Calculated properties

Crystal  Space group  Method  Result
Na3Sr3SbP2  P-62m  r2SCAN+rVV10  hole eff. mass (ab plane) 2.7 m0; effective mass of holes in the c direction 0.24 m0
C₉H₂₁P  #2  r2SCAN+rVV10  m*_h,a 1.0 m0
tetragonal bismuth titanate  -  r2SCAN meta-GGA  hole eff. mass (ab plane) 1.0 m0
Rb₄InBr₅  #79  r2SCAN+rVV10  hole eff. mass (ab plane) 21 m0; effective mass of holes in the c direction 0.41 m0
LaSiBO5  P3121  r2SCAN meta-GGA  hole eff. mass (ab plane) 12 m0; effective mass of holes in the c direction 0.54 m0
C₁₆H₁₂N₂O₄PbS  #2  r2SCAN+rVV10  [110] hole mass 4.0 m0
CaMg14CoO16  Pmmm  r2SCAN+U  hole effective mass along the b axis 17 m0; m*_h,a 17 m0
RbLi₂OsCl₈  #2  r2SCAN+rVV10  hole effective mass along the b axis 2.8 m0
lanthanum fluoride (LaF₃)  #62  r2SCAN meta-GGA  hole effective mass along the b axis 4.5 m0; effective mass of holes in the c direction 7.6 m0; m*_h,a 10 m0
W₃MoSe₂S₆  #187  r2SCAN+rVV10  hole eff. mass (ab plane) 0.65 m0; effective mass of holes in the c direction 2.4 m0
CdNpCl₆  #12  r2SCAN+rVV10  valence-band hole effective mass at an angle of 2° to c 12 m0; hole effective mass along the b axis 24 m0
Rb₃Ba₂RuO₆  #12  r2SCAN meta-GGA  m*_h,a 2.6 m0; out-of-plane hole effective mass (⊥ ab) 50 m0